{"compound": "Ru₂Al₃", "space_group": "I4/mmm, No. 139", "method": "RPBE", "remark": "not checked against measurements", "ballistic-limit conductance per cross-sectional area, current crossing the (001) plane [×10¹⁵ S/m²]": 0.278, "ballistic-limit conductance per cross-sectional area, current crossing the (100) plane [×10¹⁵ S/m²]": 0.477, "ballistic-limit conductance per cross-sectional area, current crossing the (110) plane [×10¹⁵ S/m²]": 0.502, "ballistic-limit conductance per cross-sectional area, current crossing the (101) plane [×10¹⁵ S/m²]": 0.470, "ballistic-limit conductance per cross-sectional area, current crossing the (111) plane [×10¹⁵ S/m²]": 0.499, "average Sharvin conductance per unit area over all plane orientations [×10¹⁵ S/m²]": 0.433}
{"compound": "(111) surface of TiN with a full oxygen overlayer where the next nitrogen layer would lie and hydrogen on every third oxygen atom", "system": "surface O atom (bonded to 3 Ti, and to Mo of the adsorbate; 0.1 Å above the adsorbate-free surface's top heavy atom) beside reacted Mo(NMe2)4 (turned into C8H27MoN4 (with H3 from the slab, on O)), surface coverage 1.08 nm⁻²", "method": "r2SCAN ΔSCF on r2SCAN+rVV10 geometries", "remark": "its lab check passed, but had no case like this; an idealized termination; other products may be lower", "BE(O 1s) relative to the Fermi edge with single-line experimental calibration [eV]": 530.68}
{"compound": "C15 LaPt₂", "system": "relaxed using the r2SCAN functional", "method": "PBEsol + Boltzmann transport with a constant mean free path", "remark": "the same calculation in r2SCAN missed its lab check", "apparent carrier concentration from the magnitude of the mean Hall coefficient at 295 K [×10²² cm⁻³]": 0.334, "Hall mobility at 295 K normalized to a 1 nm mean free path [cm²/Vs]": 7.22}
{"compound": "SiO₂ (amorphous, dried, strained and exposed Si, free OH: 1.4/nm²)", "system": "Al atom (in C4H10Al; bonded to 2 C, and to O of the surface) of reacted AlEt3 (split into C4H10Al (on O) and C2H5 (on Si)), surface coverage 0.69 nm⁻²", "method": "PBEsol ΔSCF on r2SCAN+rVV10 geometries", "remark": "not checked against measurements; one small patch, and a learned potential made the glass; the surface is metastable, as it has a lower form; other products may be lower", "Al 2p3/2 core-level shift relative to Al bonded to 3 C in gas-phase AlEt3 [eV]": 0.41}